Computed values

According to r²SCAN+rVV10//rev-vdW-DF2, CH3C* dissociation into CH3* and C* on Cu(111) (remark: the same calculation in rev-vdW-DF2 missed its lab check) has an activation barrier from the adsorbed reactant of 2.31 eV.

At the r2SCAN meta-GGA level, a Ga atom (bonded to 4 O at 1.85 to 1.87 Å) in amorphous gallium-zinc oxide (2:1 Ga:Zn) (melt-quench model no. 2, without defects) (remark: such values missed their lab check; a learned potential made the glass) shows a quadrupole coupling C_Q of ⁷¹Ga of 12.8 MHz and a field-gradient asymmetry η of 0.34.

According to LAK on r²SCAN geometries, an O atom (bonded to 1 In and 2 Zn; 3.97 Å from the defect) at an O vacancy holding one H (charge +1; as H on metal; the missing O was bonded to 3 In and 1 Zn; nearest metals Zn at 2.2 Å, In at 2.2 Å, In at 2.3 Å, In at 2.3 Å and Zn at 3.4 Å) in amorphous indium-zinc oxide (2:1 In:Zn) (remark: such values missed their lab check; a learned potential made the glass) has a quadrupole coupling C_Q of ¹⁷O of 3.75 MHz.

According to r2SCAN meta-GGA, an O atom (bonded to 1 Ga and 2 Zn; 3.98 Å from the defect) at interstitial H (charge -1; as a hydroxyl; nearest metals Zn at 2.5 Å, Zn at 2.5 Å, In at 2.6 Å, In at 2.9 Å and In at 3.0 Å) in amorphous multicomponent oxide with In, Ga and Zn cations in a mole ratio of 4:2:3 (remark: not checked against measurements; a learned potential made the glass; it may ionize in a larger cell; metals trap two of the electrons, and in HSE06 such forms are almost never as stable as charge +1; without the cell's charged background, about 0.2 eV higher per unit of positive charge; with the core hole its sign may differ) has an initial-state O 1s binding-energy shift (relative to its element's mean in the defect-free film) of 0.03 eV and an initial-state O 1s binding-energy shift (relative to the same atom without the defect) of 0.16 eV.

At the HSE06 on r²SCAN geometries level, an O atom (bonded to 1 In, 1 Ga and 1 Zn; 2.85 Å from the defect) at an O vacancy holding one H (charge +1; as H on metal; the missing O was bonded to 3 In and 1 Ga; nearest metals In at 2.1 Å, In at 2.2 Å, Ga at 2.3 Å, In at 2.3 Å and Ga at 3.3 Å) in amorphous form of InGaZnO4 (remark: such values missed their lab check; a learned potential made the glass) shows a quadrupole coupling C_Q of ¹⁷O of 5.96 MHz.

At the HISS + transition-state theory with a kT/h prefactor level, vacant O site near the boundary between non-crystalline ZrO2 and non-crystalline SiO2 (2.0 Å into the amorphous ZrO2 from interface 1, total charge +1, reaction: H in the O vacancy → the vacancy + H on a nearby anion) (remark: one path at one site in one model; the products have a lower arrangement; not checked against measurements) shows a log10 of the zero-point-corrected reverse rate per second (at 125 °C) of 7.8 and a log10 of the zero-point-corrected reverse rate per second (at 400 °C) of 10.1.

According to HSE06-D3(BJ)//r²SCAN+rVV10, the etch step *GaF2 + HCl(g) → *GaF2-Cl + H (on 1 F) (HCl splitting its H-Cl bond) on fluorinated β-Ga2O3(010), with 2.9 terminal F and 8.7 bridging F per nm² (at a site with one Ga that starts bonded to F at 1.75, F at 1.99, O at 1.87, O at 1.87 and O at 2.05 Å, 1.37 nm² cell) (remark: the surface is metastable, as it has a lower form) has a calculated gap of the thin slab with its surface states (before the step) of 4.51 eV, a highest occupied level of the slab (before the step, relative to vacuum) of -9.85 eV and a lowest unoccupied level of the slab (before the step, relative to vacuum) of -5.34 eV.

At the PBEsol ΔSCF on r²SCAN+rVV10 geometries level, an N atom (in NH2; bonded to 2 H, and to 2 Mo of the surface) of the adsorbed product of the step NH3 → NH2* + H* (NH3 dissociates at a bond to H) on bare (110)-oriented molybdenum surface (coverage 0.89 × 10¹⁴ cm⁻²) (remark: the product may have lower forms) shows a core-level N 1s binding energy (from the Fermi level, calibrated to one measured line) of 398.13 eV.

According to r²SCAN+rVV10, Ca-doped antipolar o-HfO2 (Pbca), Ca on 3.12% of cation sites, 1.56% compensating and 1.56% uncompensated V_O as fractions of O sites (zero external stress, random alloy modelled by one Hf31CaO62 SQS) has an effective coordination number of Ca of 6.0, a mean bond length of Ca of 2.296 Å, an effective coordination number of Hf of 6.6, a mean bond length of Hf of 2.129 Å, an effective coordination number of O of 3.4 and a mean bond length of O of 2.130 Å.

At the TASK level, Mg on Ga's site near the interface of amorphous SiO2 on amorphous InGaZnO4 (model 2) (3.9 Å into the amorphous InGaZnO4 from interface 1) (remark: one site in one model; a metastable level in HSE06; the same calculation in HSE06 missed its lab check) shows a transition level above valence band of amorphous InGaZnO4 (+1/0) of 0.44 eV and a transition level above valence band of amorphous InGaZnO4 (0/-1) of 0.27 eV.

At the r²SCAN+rVV10//rev-vdW-DF2 level, atomic H adsorbed on Rh(111) precovered with 13.9 F per nm² (1.01 nm² cell) (remark: the same calculation in rev-vdW-DF2 missed its lab check on clean surfaces; an adsorbed atom has sunk below the surface; the slab's lower magnetic state isn't used) shows a formation energy (against H2(g)) of 0.26 eV and a change in adsorption energy from the clean surface (positive if weaker) of 0.90 eV.

According to GGA-PBEsol, the band of the Hf-Cl stretch of Cl bonded to Hf (2 modes per cell) at the reacting site after the step HfCl4 → HfCl3* + Cl* on bare Ge(100), with buckled dimers (p(2×2)) (1.3 nm² cell) (remark: the product may have lower forms) has a mean length of the stretching bonds of 2.292 Å.

According to transition-state theory on r²SCAN+rVV10, (tert-butylimido)tris(dimethylamido)tantalum adsorbed on a full inhibitor layer of aniline (bound by aniline → C6H6N* + ½ H2; 2.0 per nm²), less one molecule per cell, on W (110), bare (slab cell with a surface area of 1.48 nm²) (remark: not checked against measurements; with estimated vibrations) has a Arrhenius activation energy of molecular desorption (250 °C) of 2.53 eV, a log10 of the prefactor of molecular desorption in s⁻¹ (250 °C) of 23.8, a log10 of the rate constant of molecular desorption in s⁻¹ (150 °C) of -6.4, a log10 of the rate constant of molecular desorption in s⁻¹ (250 °C) of -0.6 and a log10 of the rate constant of molecular desorption in s⁻¹ (350 °C) of 3.3.

At the LAK on r²SCAN geometries level, an In atom (bonded to 5 O; 3.42 Å from the defect) at interstitial H (charge -1; as a hydroxyl; nearest metals Zn at 2.5 Å, In at 2.6 Å, In at 2.7 Å, In at 3.4 Å and In at 3.6 Å) in amorphous multicomponent oxide with In, Ga and Zn cations in a mole ratio of 10:1:1 (remark: such values missed their lab check, which had only other elements; a learned potential made the glass; it may ionize in a larger cell; metals trap two of the electrons, and in HSE06 such forms are almost never as stable as charge +1; includes a lasting rearrangement of the glass; the sign means little, as η is near 1) shows a quadrupole coupling C_Q of ¹¹⁵In of 257 MHz.

According to ωB97M-V/C-PCM//B3LYP-D4, the aqueous cleavage of the Si-O bond of Si(OH)-O at a bridgehead of the cage Si(OSiH2O)3SiH (a cluster model of SiO2) by H3PO4 (associative pathway, 3 additional explicit waters, etchant concentration 1 mol/L) (remark: this method missed its lab check; the change with temperature is unreliable) has a log10 of the Eyring rate per bond in s⁻¹ (80 °C, 1 mol/L of etchant) of -0.7 and a log10 of the Eyring rate per bond in s⁻¹ (160 °C, 1 mol/L of etchant) of -0.4.

According to HISS, oxygen vacancy with 2 incorporated hydrogen atoms near the interface of amorphous Al2O3 on amorphous In3GaZn2O8 (depth in a-Al2O3 = 0.4 Å, relative to interface 1) (remark: one site in one model; a lower structure may be missing; the passivant doesn't stay bonded at the defect; not checked against measurements) has a passivation reaction energy (negative if exothermic) exchanging atoms with H2 molecules (Fermi level at mid-gap of amorphous In3GaZn2O8) of -3.13 eV.

At the scalar-relativistic CCSD(T) level, a single gas-phase pair of neutral Na and Lu atoms (lowest-energy electronic solution found, head-on encounter, energy as E_CM) (remark: not checked against measurements) shows a distance of closest approach (at 1 eV) of 2.399 Å, a distance of closest approach (at 3 eV) of 1.996 Å, a distance of closest approach (at 10 eV) of 1.600 Å, a distance of closest approach (at 30 eV) of 1.290 Å, a distance of closest approach (at 100 eV) of 0.975 Å and a distance of closest approach (at 300 eV) of 0.731 Å.

At the r2SCAN meta-GGA level, a Zn atom (bonded to 3 O; to 4 O without the defect; 2.76 Å from the defect) at an O vacancy holding one H (charge +1; as H on metal; the missing O was bonded to 1 In and 3 Zn; nearest metals Zn at 1.9 Å, Zn at 2.0 Å, In at 2.4 Å, Zn at 2.8 Å and Zn at 3.1 Å) in amorphous In-Zn oxide (In:Zn = 1:5) (remark: such values missed their lab check; a learned potential made the glass) shows a quadrupole coupling C_Q of ⁶⁷Zn of 47.5 MHz and a field-gradient asymmetry η of 0.42.

According to rev-vdW-DF2, surface-bound Al(N(CH3)2)3 on RhAl (110), Al/Rh-terminated has a zero-point energy change on adsorption of 0.01 eV, a net Bader charge on the adsorbate of -0.23 e, a work function change on adsorption (one adsorbate per 1.77 nm²) of -0.63 eV and a highest harmonic wavenumber of the adsorbate of 2995 cm-1.

At the ωB97M-V/C-PCM//B3LYP-D4 level, the aqueous cleavage of the Si-O bond of Si(OH)3-OTi(OH)3 (a cluster model of a silicate of Ti) by acid hydrolysis with H3O⁺ (3 further explicit waters, etchant at 1 mol/L, associative path) (remark: this method missed its lab check; in ωB97M-V/SMD it lies below a neighboring minimum, so is no barrier from that side; includes the metal's uptake of water; the metal may hold too few waters; forms with a further bridge, which can be much lower, were left out) shows a Gibbs energy of the second transition state relative to the separated reactants (H transfer, 25 °C) of 54.2 kJ/mol.

According to HSE06-D3//r²SCAN+rVV10, AlCl3 adsorbed on Si(100)-(2×1), with one F on each dimer atom (coverage 0.85 per nm², reacted: split into AlFCl2 (with F from the surface, on F) and Cl (on Si), 1 Al-Cl bond opened) (remark: not checked against measurements; counts from the monomer, though the vapour can be largely dimers; other products may be lower) has a reactive adsorption energy from the gas (negative if exothermic) of -1.30 eV.

At the PBEsol (partly with r²SCAN force constants) + T-matrix and Boltzmann transport level, O at the P position in cubic InP (space group F-43m) (-1 charge state, 1 × 10²⁰ defects per cm³, excluding phonon scattering by free carriers) (remark: the same calculation in r2SCAN missed its lab check on dopants that give free carriers; the defect's scattering is probably a little low; from a small supercell, whose images affect the defect strongly) shows a reduction of the lattice thermal conductivity at 300 K of 50 % and an added thermal resistivity at 300 K of 20 m K/kW.

At the TASK on r²SCAN geometries level, InGaZnO4 (space group R3m) with 6.25% Sb substitution on the In sublattice (7.7×10²⁰ cm⁻³) (crystalline, Ga and Zn in distinct layers, ordered neutral dopants, lattice constants fixed at pristine r2SCAN values, SOC neglected) (remark: not checked against measurements) shows a shift of the valence band edge on doping (aligned at the host's cores) of -0.007 eV, a spectral weight kept by the valence band edge of 100 % and a share of the valence band edge on Sb of 0.0 %.

At the HSE06 on r²SCAN geometries level, an O vacancy (charge +1; the missing O was bonded to 4 In; nearest metals In at 2.2 Å, In at 2.3 Å, In at 2.5 Å, In at 2.7 Å and Ga at 3.3 Å) in amorphous In-Ga-Zn oxide (In:Ga:Zn = 4:1:1) (remark: not checked against measurements; a learned potential made the glass; it may ionize in a larger cell; this form is never the stable one in HSE06) shows a standard deviation of the whole ESR pattern from In, Ga and H hyperfine splittings of 210.7 mT, a standard deviation of the whole ESR pattern from In, Ga and H hyperfine splittings (without the nucleus that adds most) of 150.1 mT and a participation ratio of the spin (as a share of a cell of about 170 atoms) of 0.078.